Calculated properties

| Formula | Space group | Functional | V/N [Å^3/atom] |
|---|---|---|---|
| TiTaHf₂O₈ | P4̄m2 | PBE | 10.9 |